Task: estimate the BEEF-vdW + harmonic transition-state theory on rescaled rev-vdW-DF2 geometries and vibrations result for inward diffusion of F at the Si/Ti-terminated C54-TiSi₂(131) surface (axes a < b < c, the most weakly bound atom of an adsorbed layer of 9.5 F atoms/nm² (7 per cell), with the others left on the surface, from its most stable site on the surface to that up to 2.15 Å deep) (remark: not checked against measurements; metastable, as a structure with a displaced host atom lies lower; rough, as the saddle is mainly a motion of other atoms; the saddle leads to a state with another adatom moved).
Answer: log₁₀ k (T = 200 °C, k in s⁻¹) -23.1, log₁₀ k (T = 300 °C, k in s⁻¹) -16.9 and log₁₀ k (T = 400 °C, k in s⁻¹) -12.5

Task: estimate the RPBE + harmonic transition-state theory on rescaled rev-vdW-DF2 geometries and vibrations result for diffusion of subsurface O toward the Al/Ru-terminated RuAl(110) surface (10.5 O/nm² adlayer (8 per cell), initial state: weakest-bound atom at its most stable site up to 2.15 Å deep, final state: at its most stable surface site, others adsorbed throughout) (remark: not checked against measurements; the saddle leads to a state with another adatom moved).
Answer: log₁₀ k (T = 200 °C, k in s⁻¹) 9.2, log₁₀ k (T = 300 °C, k in s⁻¹) 9.8 and log₁₀ k (T = 400 °C, k in s⁻¹) 10.3

Q: What does BEEF-vdW + harmonic transition-state theory on rescaled rev-vdW-DF2 geometries and vibrations give for outward fluorine transport at the (100)-oriented molybdenum surface (1.3 F nm⁻², initial state: lowest-energy site 2.15–4.3 Å deep, final state: lowest-energy site ≤ 2.15 Å deep) (remark: not checked against measurements)?
A: The log₁₀ k (T = 200 °C, k in s⁻¹) is 10.0, the log₁₀ k (T = 300 °C, k in s⁻¹) is 10.5 and the log₁₀ k (T = 400 °C, k in s⁻¹) is 10.9.